Simulation summary

Sn2SSe (R-3m), Br-on-Se substitution, 1 in 7 by RPBE (remark: doubtful: it includes the strain energy of another functional's geometry) → substitution energy -0.04 eV
GaAlO3 (Cm), Ti-on-Al substitution (6-fold site), 1 in 6 by PET-OMat-S (machine-learned potential) → substitution energy 0.39 eV
LaYNb2O8 (C2), Sn-on-Nb substitution (site 2 of 2), 1 in 4 by GGA-PBEsol → substitution energy 6.38 eV
HfZrTiN3 (P3m1), O-on-N substitution (next to 3 Hf and 3 Ti), 1 in 12 by GGA-PBEsol → substitution energy -1.31 eV
GeSiO4 (P-42_1m), Ga-on-Ge substitution, 1 in 4 by r²SCAN → substitution energy 1.25 eV
GaAl3O6 (R3), Ge-on-Ga substitution, 1 in 4 by MACE-MPA-0 (machine-learned potential) → substitution energy 1.70 eV
iridium dioxide (P4_2/mnm), F-on-O substitution, 1 in 16 by rev-vdW-DF2 (remark: doubtful: it includes the strain energy of another functional's geometry) → substitution energy 0.49 eV
filled skutterudite LaOs4P12 (Im-3), Te substituting for P, 1 in 24 by TPSS (remark: doubtful: it includes the strain energy of another functional's geometry) → substitution energy 1.03 eV
NbMoSe2Te2 (P-6m2), In-on-Mo substitution, 1 in 4 by rev-vdW-DF2 → substitution energy 2.37 eV
Ba4Ti2PtO10 (Cmce), Nb substituting for Ti, 1 in 4 by GGA-PBE → substitution energy 1.54 eV
rock salt lead sulphide, Br-on-S substitution, 1 in 16 by r²SCAN (remark: doubtful) → substitution energy 0.33 eV
GeSi15 (Amm2), P substituting for Si (site 10 of 11), 1 in 30 by RPBE (remark: doubtful: it includes the strain energy of another functional's geometry) → substitution energy 0.36 eV
ZrN (I4/mmm), Mo substituting for Zr, under -0.75% of biaxial strain in the (001) plane, 1 in 16 by PET-OMat-S (machine-learned potential) → substitution energy 3.17 eV
TaWS4 (P-6m2), I-on-S substitution (next to 3 Ta), 1 in 16 by PET-MAD-S 1.6 (machine-learned potential) (remark: doubtful: it includes the strain energy of another functional's geometry) → substitution energy 0.86 eV
InGaN2 (P-4m2), Co-on-Ga substitution, under -2% of biaxial strain in the (001) plane, 1 in 8 by GGA-PBE (remark: doubtful) → substitution energy 2.72 eV
In4Sb3As (P-43m), Sn-on-In substitution, 1 in 16 by PBE+rVV10L (remark: doubtful: it includes the strain energy of another functional's geometry) → substitution energy 0.31 eV
Hg3SeTe2 (I-4m2), S-on-Se substitution, 1 in 5 by PET-OMat-S (machine-learned potential) → substitution energy 0.22 eV
SiGe (P-6m2), Sb substituting for Si (next to 4 Si), 1 in 16 by GGA-PBE → substitution energy 0.72 eV
Al7Te10 (R32), Zn-on-Al substitution (site 3 of 3), 1 in 14 by PBE+D3(BJ) (remark: doubtful: it includes the strain energy of another functional's geometry) → substitution energy 0.59 eV
MoSeTe (P63mc), Sb substituting for Te, 1 in 8 by rev-vdW-DF2 → substitution energy 1.07 eV
Ba2ZrSnO6 (P4/mmm), Bi-on-Zr substitution, 1 in 4 by r²SCAN → substitution energy 9.03 eV
Zr3C2N (P-31m), S-on-C substitution (site 1 of 3), 1 in 12 by GGA-PBEsol → substitution energy -1.23 eV
Hf3TiC2N2 (P4mm), S-on-N substitution (next to 2 Hf and 4 Ti), 1 in 8 by r²SCAN → substitution energy 1.21 eV
ZrNi4Zn (F-43m), Hf-on-Zr substitution, 1 in 4 by LAK (remark: doubtful: it includes the strain energy of another functional's geometry) → substitution energy -0.01 eV
KMgAs (P4/nmm), Bi-on-Mg substitution, 1 in 8 by PET-OMat-S+D3(BJ) (machine-learned potential) → substitution energy 2.48 eV
Sr2HfZrO6 (I4/m), F-on-O substitution (2-fold site), 1 in 18 by GGA-PBE → substitution energy 1.36 eV
Mo4S3Te5 (P3m1), Se-on-Te substitution (site 1 of 5), 1 in 15 by rev-vdW-DF2 → substitution energy -0.70 eV
Zn6S5Se (P3m1), Cl substituting for S (site 3 of 5), 1 in 20 by PBE+D3 (remark: doubtful: it includes the strain energy of another functional's geometry) → substitution energy 1.87 eV
magnesium tin nitride (P-6m2), O-on-N substitution (next to 3 Mg and 2 Sn), 1 in 16 by SevenNet-0 (machine-learned potential) → substitution energy -3.34 eV
Cd2MnS3 (P3m1), P-on-S substitution (next to 3 Cd and 1 Mn), 1 in 12 by r²SCAN (remark: not the ground state; doubtful: it includes the strain energy of another functional's geometry) → substitution energy 2.30 eV
Zr2CS MAX phase (P63/mmc), B substituting for C, 1 in 8 by r²SCAN → substitution energy 0.61 eV
GaAlN2 (P3m1), O-on-N substitution (site 3 of 6), 1 in 24 by RPBE (remark: doubtful: it includes the strain energy of another functional's geometry) → substitution energy -0.77 eV